DFT results

[r²SCAN+rVV10] O₃ on GaN(101̄0) with each top-layer Ga capped by one F and each top-layer N by one H, coverage 1.01 per nm², intact: min. d(H···O), H-bond with surface N-H as the donor = 2.22 Å, largest O-O bond length change upon adsorption = -0.002 Å
[r²SCAN+rVV10] pyridine adsorbed on AlN(10-10), with one OH on each top Al and one H on each top N, coverage 1.08 per nm², intact (remark: the surface is metastable, as it has a lower form): min. d(H···N), H-bond with surface O-H as the donor = 1.83 Å